Simulation summary

formula  case  functional  remark  calculated band center of the As p-derived in-gap state above the valence band edge [eV]  calculated As p gap-state band bottom, measured from the valence-band maximum [eV]  calculated maximum energy of the As p level in the gap above the VBM [eV]  occupancy of the As p level in the band gap [%]  As-atom weight of the As p gap level [%]
As-doped AlN (P63mc, 2.78% of N sites substituted, 1.3×10²¹ cm⁻³)  neutral dopants arranged periodically, fixed undoped r2SCAN cell, without spin-orbit interaction  r2SCAN  not checked against measurements; the valence band edge is ill-defined  0.79  0.47  1.08  100  38